First-principles data

| Formula | Space group | System | Functional | Result |
|---|---|---|---|---|
| dihafnium nitride (Hf₂N) | P4₂/mnm, tetragonal | - | SevenNet-l3i5 (machine-learned potential) | average volume per atom 15.5 Å³/atom |
| SrBaHfZrO₆ | P4mm, tetragonal | 1/1 superlattice | r2SCAN | formation enthalpy -3.68 eV atom⁻¹ |